Y3Zn2Ga [P-3m1] was studied in PET-MAD-S 1.6 (machine-learned potential), where its lowest zone-center optical phonon frequency (negative if imaginary) equals 80.86 cm⁻¹.
The (010) face of In3Al2P4As [Imm2] (film thickness 8.1 Å) was studied in HISS, where its valence band maximum below the vacuum level equals 5.89 eV.
Within PBEsol+DMFT, a tin substitutional on aluminum in L21 TaCo2Al (1/8 substitution) is found to have a maximum long-time d-shell magnetic moment in the paramagnetic phase of 0.491 μB and a max. instantaneous d moment of 1.457 μB.
Within DFT (PBEsol), an antimony substitutional on tellurium in Hg3Se2Te [Pmm2] (1/4 substitution) is found to have a ΔE_sub of 0.87 eV.